First-principles data

RuFeP4 (space group P2/m) / r²SCAN+rVV10 / volume: 14 Å³ per atom
orthorhombic Mn2Fe4CoNi5 (space group Pmm2, orthorhombic) / MEAM (force field) / volume: 12 Å³ per atom
monoclinic NbWCN (space group Pm, monoclinic) / PET-MAD-S 1.6 (machine-learned potential) / volume: 13 Å³ per atom
monoclinic ordered AgCNSe0.5S0.5 (space group Pm, monoclinic) / DFT-PBEsol / volume: 23 Å³ per atom
orthorhombic Co2PtSiGe (space group Amm2, orthorhombic), at 6 GPa / MACE-MPA-0 (machine-learned potential) / volume: 14 Å³ per atom
tetragonal Pb2CdSnS4 (space group P4mm, tetragonal) / DFT-r2SCAN / volume: 25 Å³ per atom
orthorhombic Fe3Pt2PdNi6 (space group Pmm2, orthorhombic), at 10 GPa / DFT-PBEsol / volume: 11 Å³ per atom
rhombohedral Na2Li2CaBi2 (space group R-3m, rhombohedral) / r²SCAN+SOC / volume: 27 Å³ per atom
monoclinic ordered Cd0.4Zn0.6Se0.6Te0.4 (space group Cm, monoclinic) / DFT-HSE06 / volume: 28 Å³ per atom
cubic In6Al2O (space group Fm-3m, cubic) / DFT (LDA) / volume: 21 Å³ per atom
rhombohedral As6WO12 (space group R-3, rhombohedral) / DFT-r2SCAN / volume: 15 Å³ per atom
monoclinic SnAu2SbBi2 (space group Cm, monoclinic), at 4 GPa / PET-OMAD-S (machine-learned potential) (remark: doubtful) / volume: 25 Å³ per atom